Within PW91, CsCl-type MgRh [Pm-3m] is found to have a Fermi velocity averaged over the Fermi surface of 6.128 10⁵ m/s. Ce2NAs [R-3m] was studied in DFT (PBEsol), where its Fermi velocity averaged over the Fermi surface equals 0.997 10⁵ m/s. HgZnBiBr [P3m1] was studied in PBE+D3(BJ) (remark: doubtful), where its Fermi velocity averaged over the Fermi surface equals 3.460 10⁵ m/s. Within DFT (PBE), alpha-NiS (remark: doubtful) is found to have a Fermi velocity averaged over the Fermi surface of 3.486 10⁵ m/s. Within DFT (PBEsol), CoAl3 [Pm-3m] (remark: doubtful) is found to have a Fermi velocity averaged over the Fermi surface of 5.525 10⁵ m/s. InGaNAs [P3m1] was studied in DFT (r2SCAN) (remark: doubtful), where its Fermi velocity averaged over the Fermi surface equals 3.381 10⁵ m/s. ZrTiN2 [P-6m2] was studied in vdW-DF-cx (remark: doubtful), where its Fermi velocity averaged over the Fermi surface equals 4.338 10⁵ m/s. HfZrN2 [P-6m2] was studied in DFT (PBE) (remark: doubtful), where its Fermi velocity averaged over the Fermi surface equals 4.746 10⁵ m/s. Janus PtSSe [P3m1] was studied in rev-vdW-DF2, where its Fermi velocity averaged over the Fermi surface equals 4.116 10⁵ m/s. LuIn3 [Pm-3m] was studied in DFT (PBE) (remark: doubtful), where its Fermi velocity averaged over the Fermi surface equals 7.004 10⁵ m/s. HfTiSi2 [R-3m] was studied in DFT (PBEsol), where its Fermi velocity averaged over the Fermi surface equals 4.154 10⁵ m/s. Within DFT (PBEsol), hcp Mg [P63/mmc] (remark: doubtful) is found to have a Fermi velocity averaged over the Fermi surface of 9.202 10⁵ m/s.